First-principles data

| Formula | Space group | System | Functional | Remark | Result |
|---|---|---|---|---|---|
| InCu2Sb | P21/m | - | GGA-PBEsol | - | formation energy 0.03 eV per atom |
| FeIn2SnO6 (iron indium tin oxide) | R-3 | spins alternating (10-10) planes | GGA-PBEsol | - | density 6.712 g/cm³; mean distance to the nearest neighbour 2.083 Å |
| C20H8Cl4N2 | P21/c | - | rVV10 | - | lowest optical phonon at the zone centre (negative if imaginary) 27.76 cm⁻¹ |
| NaZnSb (sodium zinc antimonide) | P4/nmm | +3% biaxial strain in the (001) plane | GGA-PBEsol | - | density of states within about 0.2 eV of the Fermi level 0.170 states/eV per atom; energy relative to the unstrained cell 8.277 meV/atom; mean in-plane stress, positive in tension 1.861 GPa |
| NiPtF6 (nickel platinum fluoride) | R-3 | - | HSE06 | - | largest spin moment on one atom 1.804 μB |
| CsGeSbBr6 | P312 | - | TASK | - | calculated smallest direct gap 3.732 eV |
| Eu-Pd compound EuPd5 | F-43m | - | PET-OMat-S (machine-learned potential) | - | lowest optical phonon at the zone centre (negative if imaginary) 45.72 cm⁻¹ |
| InCr4NiSe8 (indium chromium nickel selenide) | F-43m | - | r²SCAN | - | formation energy -0.73 eV per atom |
| Ti-Co-Cu compound Ti5Co6Cu | Immm | +3% uniaxial strain along [001] | r²SCAN | - | volume 12.5 Å³ per atom |
| Ti-Co-Ir-Al compound TiCoIrAl | P4_222 | - | LDA | - | density of states within about 0.4 eV of the Fermi level 0.714 states/eV per atom; spin polarisation near the Fermi level 6.47 %; largest spin moment on one atom 0.638 μB |
| Ti-Al-Ir compound Ti2Al3Ir3 | R-3m | - | GGA-PBEsol | without LO-TO splitting | highest zone-center phonon frequency 380 cm⁻¹ |
| CuHg2GaS4 (copper mercury gallium sulfide) | I-42m | - | GGA-PBEsol | without LO-TO splitting | highest zone-center phonon frequency 326 cm⁻¹ |